DFT results

| crystal | symmetry | method | remark | bulk modulus B_0 [GPa] |
|---|---|---|---|---|
| Al4 Ta1 Ti1 | Amm2 | PET-OMat-S (machine-learned potential) | - | 119 |
| Ba2MnO3 | C2/c | rigid-ion Morse (force field) | not the ground state | 60 |
| O1 S3 Yb4 | Pm-3m | MACE-MPA-0 (machine-learned potential) | - | 64 |
| Cd3 K4 O6 Zn1 | P1 | MACE-MPA-0 (machine-learned potential) | - | 49 |
| Cd4 Cl1 I1 P6 | C2 | PBE | - | 43 |
| Al1 Ca1 Cu1 Sb2 | P3m1 | MACE-MPA-0 (machine-learned potential) | - | 45 |
| Al1 Br1 N2 Sn1 | I-4m2 | PBEsol | - | 120 |
| Hf2 In1 N3 | Immm | PET-OMat-S (machine-learned potential) | - | 176 |